DFT results

We ran r²SCAN+rVV10 with HSE06 band edges on MgZn2Te3 [Cc] and found that its Fermi-level limit for hole doping measured upward from the top of the valence band is -0.20 eV and its depth of the n-type pinning level below EC is 0.48 eV.
We ran r²SCAN+rVV10 on the (010) surface of Ba3P2O [Pbam] (ending in Ba over O, from the bulk band edges) (remark: The ionisation energy lies outside the usual range, so it may be wrong) and found that its valence band maximum below the vacuum level is 1.4 eV.